First-principles data

Zn3SnSi2O9 [C2] by PBEsol+D3 (remark: doubtful: it includes the strain energy of another functional's geometry) => ΔE_mix vs. Amm2 ZnSiO3 and Amm2 ZnSnO3 -5.728 meV/atom
Zn3Sn2SiO9 [C2] by HSE06 => ΔE_mix vs. Amm2 ZnSiO3 and Amm2 ZnSnO3 -7.391 meV/atom